Computed values

Task: estimate the an independent-particle absorption spectrum with spin-orbit coupling (PBE, with HSE06's shift) result for rhombohedral AuLiCl2 (R-3m, rhombohedral) (gap: HSE06, wavelength: 589, thickness: 500).
Answer: theoretical energy of the absorption threshold above the fundamental gap, including spin–orbit interaction 0.88 eV, polarization anisotropy of the absorption onset with spin-orbit coupling 0.11 eV, absorption coefficient at 589 nm with SOC 0.00 per μm, maximum theoretical photovoltaic efficiency of a 500 nm thick absorber layer including spin-orbit coupling 0.0 %, index of refraction at λ = 589 nm with spin–orbit interaction 2.10 and birefringence at 589 nm with SOC 0.168

Task: estimate the an independent-particle absorption spectrum with spin-orbit coupling (PBE, with HSE06's shift) result for LiPbBr3 (Pnma) (gap: HSE06, wavelength: 589, thickness: 500).
Answer: theoretical energy of the absorption threshold above the fundamental gap, including spin–orbit interaction 0.04 eV, polarization anisotropy of the absorption onset with spin-orbit coupling 0.13 eV, absorption coefficient at 589 nm with SOC 0.00 per μm, maximum theoretical photovoltaic efficiency of a 500 nm thick absorber layer including spin-orbit coupling 1.2 %, index of refraction at λ = 589 nm with spin–orbit interaction 2.43 and birefringence at 589 nm with SOC 0.082